At the HSE06 with spin-orbit coupling level, BaY2Bi2O [P4/mmm] shows a band gap by HSE06 with spin-orbit coupling of 0.00 eV.
At the HSE06 with spin-orbit coupling level, zinc blende BiIn shows a band gap by HSE06 with spin-orbit coupling of 0.00 eV and an inversion energy by HSE06 (negative if inverted) of -2.14 eV.
According to HSE06 with spin-orbit coupling, Bi4CaCd2Mg3 [P2/m, #10] has a band gap by HSE06 with spin-orbit coupling of 0.00 eV and an inversion energy by HSE06 (negative if inverted) of -0.86 eV.
At the HSE06 with spin-orbit coupling level, Hg6SiPo4S4 [F-43m] shows a band gap by HSE06 with spin-orbit coupling of 0.00 eV and an inversion energy by HSE06 (negative if inverted) of -0.27 eV.
At the HSE06 with spin-orbit coupling level, Li2Sn3S4 [R-3m] shows a band gap by HSE06 with spin-orbit coupling of 0.00 eV.
At the HSE06 with spin-orbit coupling level, BaSn2 [P-3m1] shows a band gap by HSE06 with spin-orbit coupling of 0.00 eV and an inversion energy by HSE06 (negative if inverted) of -1.50 eV.
According to HSE06 with spin-orbit coupling, Ga8PbAs6Te [F-43m] has a band gap by HSE06 with spin-orbit coupling of 0.00 eV and an inversion energy by HSE06 (negative if inverted) of -0.42 eV.
At the HSE06 with spin-orbit coupling level, AuBiCdSnSr2 [P3m1, #156] shows a band gap by HSE06 with spin-orbit coupling of 0.00 eV and an inversion energy by HSE06 (negative if inverted) of -0.13 eV.
At the HSE06 with spin-orbit coupling level, As3In4Na [P-3m1, #164] shows a band gap by HSE06 with spin-orbit coupling of 0.00 eV and an inversion energy by HSE06 (negative if inverted) of -0.38 eV.
According to HSE06 with spin-orbit coupling, AsBiGa2Sr [P2_1/m, #11] has a band gap by HSE06 with spin-orbit coupling of 0.08 eV and an inversion energy by HSE06 (negative if inverted) of -0.44 eV.